Computed values

CsPO₂F₂ [Pnma] by HSE06 => electronic dielectric constant 2.06, optical refractive index 1.44, optical birefringence 0.044, optical reflectivity at photon energies below E_g 0.032, electronic polarizability 7.16 Å³ per formula unit
Ni₃TeO₆ [R3] by HSE06 => electronic dielectric constant 4.34, optical refractive index 2.08, optical birefringence 0.001, optical reflectivity at photon energies below E_g 0.124, electronic polarizability 13.1 Å³ per formula unit
CsSn₂Cl₅ [I4/mcm] by r2SCAN and r2SCAN+rVV10 (remark: has imaginary modes) => electronic dielectric constant 3.80, optical refractive index 1.95, optical birefringence 0.245, optical reflectivity at photon energies below E_g 0.104, electronic polarizability 27.7 Å³ per formula unit, highest infrared-active longitudinal optical mode frequency 265 cm⁻¹
K2HfF6 [Fm-3m] by HSE06 => electronic dielectric constant 1.93, optical refractive index 1.39, optical birefringence 0.000, optical reflectivity at photon energies below E_g 0.026, electronic polarizability 8.68 Å³ per formula unit [measured: K2HfF6 (C2/c): refractive index 1.461 (at 589 nm, middle principal value)]
ZnTiO₃ [Cmc2₁] by r2SCAN => electronic dielectric constant 5.49, lattice contribution to the permittivity ε_latt 117, optical refractive index 2.34, optical birefringence 0.157, optical reflectivity at photon energies below E_g 0.161, electronic polarizability 7.54 Å³ per formula unit
Sr₂ZnAsN [P2₁/m] by r2SCAN => electronic dielectric constant 7.56, lattice contribution to the permittivity ε_latt 9.17, optical refractive index 2.75, optical birefringence 0.499, optical reflectivity at photon energies below E_g 0.218, electronic polarizability 18.5 Å³ per formula unit
SrCaTeSe [R3m] by HSE06 => electronic dielectric constant 5.22, optical refractive index 2.28, optical birefringence 0.005, optical reflectivity at photon energies below E_g 0.153, electronic polarizability 17.4 Å³ per formula unit
Sr₂YSbO₆ [Fm-3m] by r2SCAN (remark: has imaginary modes) => electronic dielectric constant 3.67, optical refractive index 1.92, optical birefringence 0.000, optical reflectivity at photon energies below E_g 0.099, electronic polarizability 16.1 Å³ per formula unit, highest infrared-active longitudinal optical mode frequency 784 cm⁻¹
hexagonal InGaO₃ by r2SCAN => electronic dielectric constant 4.09, lattice contribution to the permittivity ε_latt 7.66, optical refractive index 2.02, optical birefringence 0.015, optical reflectivity at photon energies below E_g 0.115, electronic polarizability 6.97 Å³ per formula unit
GeO [Pca2₁] by HSE06 => electronic dielectric constant 4.97, optical refractive index 2.23, optical birefringence 0.027, optical reflectivity at photon energies below E_g 0.145, electronic polarizability 4.29 Å³ per formula unit [measured: GeO (amorphous): refractive index 1.78]
anti-PbCl2-type Cs₂S by r2SCAN and r2SCAN+rVV10 => electronic dielectric constant 3.76, lattice contribution to the permittivity ε_latt 5.49, optical refractive index 1.94, optical birefringence 0.030, optical reflectivity at photon energies below E_g 0.102, electronic polarizability 13.4 Å³ per formula unit
SnGe₂F₈ [C2/m] by r2SCAN and r2SCAN+rVV10 => electronic dielectric constant 2.72, lattice contribution to the permittivity ε_latt 13.0, optical refractive index 1.65, optical birefringence 0.114, optical reflectivity at photon energies below E_g 0.060, electronic polarizability 14.1 Å³ per formula unit